Computed values

the gas-phase dissociative ionization e⁻ + BMe2Et → BMe2 + C2H5⁺ + 2 e⁻ was studied in B2GP-PLYP-D3(BJ)//ωB97X-D3(BJ) (remark: not checked against measurements), where its thermochemical threshold energy at 0 K equals 12.24 eV.
Within LAK on r²SCAN geometries, a Ga atom (neighbours O at 1.78, 1.81, 1.86 and 1.91 Å; nearest metal Zn at 2.83 Å; 2.56 Å from the defect) at an O vacancy (charge +2; the missing O was bonded to 2 In and 2 Ga; nearest metals Ga at 2.3 Å, In at 2.3 Å, Ga at 2.6 Å, In at 2.6 Å and In at 3.4 Å) in amorphous mixed oxide of indium, gallium and zinc in the atomic proportions 4:2:3 (remark: such values missed their lab check; a learned potential made the glass) is found to have a quadrupole coupling C_Q of ⁷¹Ga of 20.6 MHz and a field-gradient asymmetry η of 0.47.
iPrOH adsorbed on hydroxylated wurtzite ZnO(10-10), with 3.0 terminal OH, 3.0 bridging OH and 3.0 H2O per nm² (coverage 0.75 per nm², intact) was studied in r²SCAN+rVV10, where its net Bader charge on the adsorbate equals -0.01 e and its vacuum level shift on adsorption equals -0.15 eV.
Within r2SCAN meta-GGA, HfRuSi in Ima2 (r2SCAN structure, axes c < a < b) is found to have a mean Fermi velocity of 3.81 ×10⁵ m/s.
Within r2SCAN meta-GGA, an O atom (bonded to 4 In; 3.80 Å from the defect) at interstitial H (charge -1; as H on metal; nearest metals In at 1.8 Å, In at 2.2 Å, In at 2.5 Å, In at 3.0 Å and In at 3.1 Å) in indium gallium oxide (amorphous, 3 In per 1 Ga) (remark: such values missed their lab check; a learned potential made the glass; usually not the lowest form at this charge) is found to have a quadrupole coupling C_Q of ¹⁷O of -1.91 MHz and a field-gradient asymmetry η of 0.19.
La interstitial in carbon-doped oxide (SiCOH) with CH3:Si = 2:3 (charge 0, mean over cells' lowest sites) was studied in r2SCAN meta-GGA (remark: this method missed its lab check; the glass is a bond-switching model), where its distance from La to its nearest atom equals 2.19 Å.
Within rev-vdW-DF2 on r²SCAN+rVV10 geometries, one silver atom on a free-standing, defect-free graphene sheet (remark: not checked against measurements) is found to have a barrier to pass through the sheet from where it lands of 10.77 eV.
Within r²SCAN-D4//ωB97X-D3(BJ), the gas-phase ion-pair formation e⁻ + GaF3(OMe2) → GaF2(OMe2)⁺ + F⁻ + e⁻ (remark: not checked against measurements) is found to have a thermochemical threshold energy at 0 K of 9.36 eV.
Zn and Ti co-doped wurtzite GaN (16.7% and 16.7% of cation sites, respectively) ((0001) film at +2% biaxial strain, one quasi-random Ga32Zn8Ti8N48 cell) was studied in r²SCAN+rVV10 (remark: not checked against measurements), where its longitudinal sound speed along c at open circuit equals 7.27 km/s.
polar orthorhombic (Pca21) Hf0.5Zr0.5O2 with Mg on 3.12% of the cation sites and compensating vacancies on 1.56% of the O sites ((111) film at 0% biaxial strain, one quasi-random Zr16Hf15MgO63 cell) was studied in r²SCAN+rVV10 (remark: not checked against measurements), where its mean static permittivity (at fixed strain) equals 22.9, its static permittivity normal to the film (at fixed strain) equals 23.2, its mean optical permittivity equals 4.83, its static permittivity along the long axis a (at fixed strain) equals 19.8, its static permittivity along b (at fixed strain) equals 24.4 and its static permittivity along the polar axis c (at fixed strain) equals 24.6.
SiCl2 adsorbate on a hydroxylated monoclinic ZrO2(-111) surface with a bridging OH coverage of 4.5 per nm² (coverage 0.75 per nm², intact) was studied in ωB97M-V//r²SCAN+rVV10 (remark: not checked against measurements; a bond of the surface opens), where its adsorption energy (negative if bound) equals -2.45 eV.
Within ωB97M-V//ωB97X-D3(BJ), gaseous MoClBr2 (name: dibromochloromolybdenum) (remark: not checked against measurements) is found to have a vertical ionization energy of 9.10 eV, an adiabatic ionization energy of 8.92 eV, a vertical electron affinity of 2.01 eV, an adiabatic electron affinity of 2.70 eV and an anion vertical detachment energy of 3.25 eV.